Simulation summary

Compound; Symmetry; Case; Functional; Enthalpy of solution of O substituting for C [eV]; E_sol(O_C) at the solubility limit [eV]; Misfit volume of substitutional oxygen on the carbon sublattice [Å³]
TaNb4C4; I4/m, No. 87; dilute O solute; r²SCAN; -3.03; 1.05; -1.0